Simulation summary

Calculations on the dipolar dissociation (DD) channel e⁻ + RhOF → F⁻ + [RhO]⁺ + e⁻ (gas phase) with CCSD(T)//ωB97X-D3(BJ) (remark: not checked against measurements; some of this molecule's thresholds have a large triples correction) yield a thermochemical threshold energy at 0 K of 9.43 eV.

Calculations on the dissociative (e,2e) reaction of gas-phase PbOCl₂ leading to neutral PbCl₂ and the O⁺ ion with PBE0-D3(BJ)//ωB97X-D3(BJ) (remark: not checked against measurements) yield a thermochemical threshold energy at 0 K of 14.66 eV.